CHOH adsorbed on Ru(10-15) precovered with 1.8 (Cp) per nm² (1.69 nm² cell) was studied in rev-vdW-DF2, where its net Bader charge of the adsorbate equals -0.33 e, its ΔWF on adsorption equals 0.10 eV and its highest adsorbate normal-mode frequency (harmonic approximation) equals 3281 cm-1.
The band of the bend of CH bonded to two C and Hf (mixed with the C-C stretch of CH bonded to two C and Hf; the highest in wavenumber of 6 such; 4 modes per cell) at the reacting site before the step O-Hf(C5H5)2Cl* + H2O → O-Hf(C5H5)2(OH)* + HCl (earlier: HfCp2Cl2 binds at O-H and loses Cl as HCl) on OH-terminated α-cristobalite SiO2(101) with 4.9 single Si-OH groups per nm² (simulation cell of 1.6 nm²) was studied in PBEsol (remark: such values missed their lab check in r2SCAN+rVV10), where its intensity-weighted mean harmonic frequency equals 1429 cm-1.
A surface Co atom (bonded to 9 Co, and to C of the adsorbate; 0.1 Å above the adsorbate-free surface's top heavy atom; one of 2 alike) beside the adsorbed product of the step Co(C5H5)(CO)* → Co(C5H5)* + CO* (earlier: CoCp(CO)2 dissociates at its bond to CO) on bare Co(0001) (coverage 1.19 per nm²) was studied in RPBE ΔSCF on r²SCAN+rVV10 geometries (remark: its lab check passed, but had no case like this; the product may have lower forms; about the mean of a spin-split line), where its ΔBE(Co 2p3/2) vs. the substrate peak equals 0.37 eV.
One Cl2 molecule in GeS2 in non-crystalline form was studied in r²SCAN on r²SCAN+rVV10 geometries (remark: not checked against measurements; a learned potential made the glass; for the intact gas, which may also react with the glass; in some cells the gas reacts beyond the saddle, or the barrier is only a lower bound for its path, or one of the path's saddles is unconfirmed, so the barrier may be too low), where its median of ETS − E_gas for permeation over 5 cells (TS: highest point of the easiest path through the glass, gas: free-gas reference state) equals 1.04 eV and its activation energy for diffusion, from the most stable site to the top of the easiest path through the glass (median of 5 cells) equals 1.29 eV.
Within HSE06 on r²SCAN geometries, an added La atom in a-SiCN:H (H content 21 at.%) (charge state q = +1, electron chemical potential at midgap, average over the cells' most stable sites) (remark: not checked against measurements; the glass is a bond-switching model; the guest binds to a flaw of the glass in some cells; the glass settled further in some cells) is found to have a solution energy referenced to the isolated La atom of -7.71 eV.
The recoil ejection of AlBr2 from the surface of initially bare Al(110), then modified (added Br: 8.9 per nm²) (kick along the outward normal to the group AlBr2 as a whole, which has 2 Al-Br bonds to the surface and whose Al lies 1.16 Å below the highest atom, 0.90 nm² cell at 0 K) was studied in r2SCAN (remark: this method missed its lab check on differences between elements' cohesive energies), where its neutral AlBr2 removal energy at frozen geometry equals 2.82 eV.
Within HSE06 ΔSCF on r²SCAN geometries, an In atom (neighbours O at 2.12, 2.12, 2.14, 2.18 and 2.19 Å; nearest metal In at 3.10 Å; 3.3 Å from the defect) at interstitial H (charge +1; as a hydroxyl; nearest metals In at 2.4 Å, In at 2.6 Å, Ga at 3.0 Å, In at 3.1 Å and In at 3.3 Å) in amorphous multicomponent oxide with In, Ga and Zn cations in a mole ratio of 3:2:1 (remark: not checked against measurements; a learned potential made the glass; without the cell's charged background, about 0.2 eV higher per unit of positive charge) is found to have an In 3d binding energy relative to the average for indium in the defect-free film of 0.31 eV.
EtOH adsorbed on InP(100)-(2×2), ending in P dimers with one H each (molecular adsorption, coverage 0.72 nm⁻²) was studied in r²SCAN+rVV10, where its smallest interatomic distance between non-bonded adsorbate O and surface In atoms equals 2.92 angstrom and its maximum change in C–O bond length upon adsorption equals 0.010 angstrom.